DFT results

Within DFT (PBEsol), La substituting for Gd (site 2 of 3) in monoclinic Gd2O3 (space group C2/m) (1 in 12) is found to have a net spin moment of the cell of 77 μB and a largest spin moment on one atom of 6.778 μB.
Within DFT-LDA, a neutral hafnium self-interstitial in magnesium hafnate (MgHfO3) (space group R-3) (40-atom supercell) is found to have a net spin moment of the cell of 0.003 μB and a largest spin moment on one atom of 0.001 μB.